When Sr$_2$CaWO$_6$ (space group Pmmn) is calculated with r²SCAN, the hole mass (along a) is 1.3 m_e, the hole mass (along c) is 2.2 m_e and the hole mass (along b) is 8.1 m_e.